DFT results

HSE06 gives CaZrN2 (R-3m) a calculated largest gap near EF of 1.397 eV and a calculated gap between the highest occupied and lowest unoccupied levels of 1.397 eV.

r²SCAN gives Cu_Rh (site 2 of 2) in tetragonal VRh6Al (P4/mmm, No. 123) (1 of 24 replaced) a substitution energy E_sub of 0.5 eV.

PBEsol predicts that CaTi3Bi4 (Fmmm) has a DOS within ~0.4 eV of EF of 0.541 states/eV per atom.

r²SCAN predicts that monoclinic Ca2MnV2O8 (C2/m, No. 12) has a largest on-site spin moment of 2.653 μ_B and a formation energy referenced to the C2/m phases of Ca2V3O8 and Ca2Mn3O8 of -9.309 meV/atom.

rVV10 gives monoclinic Mo2Se3Te (C2/m, No. 12) (remark: without LO-TO splitting) a highest optical phonon frequency at Γ of 316 cm-1.

r²SCAN predicts that the (100) face of monoclinic Au8Ag3 (C2/m, No. 12) (8.8-Å-thick slab) has a mean NN distance of 2.834 Å, a slab thickness between the outermost nuclei of 8.019 Å and a minimum atomic pair distance r_min of 2.762 Å.

PBEsol predicts that neutral Zn_Al in tetragonal Zn3Al (I4/mmm, No. 139) (32-atom supercell) has a DOS within ~0.4 eV of EF of 0.300 states/eV per atom.

As measured, InSb (sphalerite, F-43m) has a band gap of 0.18 eV (at Γ). mBJ gives wurtzite InSb (P63mc) a calculated bandgap energy of 0.3 eV.

PBEsol gives M'-YTaO4 (P2/c, No. 13) a strong optical absorption onset E_onset at 10 μm⁻¹ of 4.625 eV, a reflectance R at λ = 589 nm of 15.82 %, a refractive index at a wavelength of 589 nm of 2.321, an optical extinction coefficient at a wavelength of 589 nm of 0.000, a refractive index at a wavelength of 193 nm of 2.499 and an optical extinction coefficient at a wavelength of 193 nm of 1.067.

HSE06 gives La_Ba in rhombohedral Ba2BiI (R-3m, No. 166) (1 of 14 replaced) (remark: doubtful: it includes the strain energy of another functional's geometry) a substitution energy E_sub of 0.7 eV.

vdW-DF-cx gives the (001) surface of HfCrP (Pnma) (3.7 Å film) (remark: doubtful: it includes the strain energy of another functional's geometry) a surface energy σ of 2.7 J m-2.

optPBE-vdW predicts that a (111) thin film of Mn3Rh (≈8 Å thick, Mn → Fe substitution at the outermost Mn sites) (remark: doubtful) has an electron work function of 5.1 eV.

r²SCAN predicts that the (100) face of tetragonal SrMgHfPt2 (I-4m2, No. 119) (4.3-Å-thick slab) has an electron work function of 3.0 eV.

r²SCAN predicts that tetragonal WTiO4 (I-4m2, No. 119) has an E_f of -2.6 eV atom⁻¹.

HSE06 predicts that neutral Te_Pd (site 1 of 5) in tetragonal CrPd14Te (P4/mmm, No. 123) (32-atom supercell) (remark: doubtful) has a cell spin magnetic moment of 5.988 μ_B.

r²SCAN predicts that P substituting for S in Mg2AgGaS4 (I-42m) (1 in 16) has a cell spin magnetic moment of 0.998 μ_B and a largest on-site spin moment of 0.260 μ_B.

HSE06 predicts that the (100) face of tetragonal Cs2YbCl4 (I4/mmm, No. 139) (10.6-Å-thick slab) has a CBM depth below vacuum of 1.1 eV.

HSE06 gives hexagonal SrHSBr (P6_3mc, No. 186) (remark: doubtful: it includes the strain energy of another functional's geometry) an E_f of -1.5 eV atom⁻¹.

PET-MAD-S 1.6 (machine-learned potential) predicts that the (010) face of orthorhombic HgZnS2 (Pmn2_1, No. 31) (8.0-Å-thick slab) has a surface energy σ of 0.3 J m-2.

GFN1-xTB (tight binding) gives Ga_Si (site 1 of 4) in orthorhombic Ge5Si4C (Imm2, No. 44) (1 of 20 replaced) (remark: doubtful: this method may have relaxed the cell to another structure than the given one) a DOS within ~0.4 eV of EF of 0.191 states/eV per atom.

PBEsol predicts that the (010) face of monoclinic Na3HoCl6 (P2_1/c, No. 14) (3.6-Å-thick slab) has an ionization potential (IP) of 6.7 eV.

PBEsol gives hexagonal TaIrRh (P6_3/mmc, No. 194) (remark: without LO-TO splitting) a highest optical phonon frequency at Γ of 221 cm-1.

HSE06 predicts that a neutral Si vacancy (site 6 of 13) in Sn3Si13 (Cm) (48-atom cell, Si-rich) (remark: doubtful: it includes the strain energy of another functional's geometry) has a formation energy E_f of 1.8 eV.

PET-OMat-S (machine-learned potential) gives tetragonal Mg4Ag5Bi (P4/mmm, No. 123) a VRH shear modulus G of 16.80 GPa, a Young's modulus (Voigt–Reuss–Hill average) of 46.03 GPa, an elastic stiffness constant C11 of 70.78 GPa, an elastic stiffness constant C12 of 54.42 GPa, an elastic stiffness constant C13 of 55.58 GPa and an elastic stiffness constant C33 of 61.47 GPa.

HSE06 predicts that Fe_Cu in cubic Cu3AsS4 (P-43m, No. 215) (1 of 12 replaced) has a substitution energy E_sub of -0.5 eV.

r²SCAN predicts that Pt_Ca in triclinic CaGe2O5 (1 of 4 replaced) has a substitution energy E_sub of 8.7 eV.

PBEsol predicts that triclinic Cd2Sn2As3Sb (P1, No. 1) has a V/N of 29 Å3/atom.

r²SCAN gives the (110) surface of LaYInGa (F-43m) (7.9 Å film) a mean NN distance of 3.191 Å, a slab thickness between the outermost nuclei of 6.012 Å and a minimum atomic pair distance r_min of 3.125 Å.

r²SCAN gives a neutral Ge-on-Au antisite (4-fold site) in La2MnAu3Ge4 (P-4m2) (30-atom cell) a DOS within ~0.4 eV of EF of 0.406 states/eV per atom, a spin polarization near EF of -19.98 %, a cell spin magnetic moment of 12.45 μ_B and a largest on-site spin moment of 4.056 μ_B.

r2SCAN+rVV10 gives neutral Te_Ti in cubic TiFeTe (F-43m, No. 216) (48-atom supercell) a calculated largest gap near EF of 0.665 eV and a calculated gap between the highest occupied and lowest unoccupied levels of 0.665 eV.

PBEsol predicts that monoclinic Zr4NiSi4 (C2/m, No. 12) (remark: doubtful: the average over energy may be far from the value at the Fermi level itself, and can even change the other way) has a DOS within ~0.4 eV of EF of 0.467 states/eV per atom.

PET-MAD-S 1.6 (machine-learned potential) gives the (11-20) surface of K4BeP2 (R-3m) (8.3 Å film) a surface energy σ of 0.4 J m-2.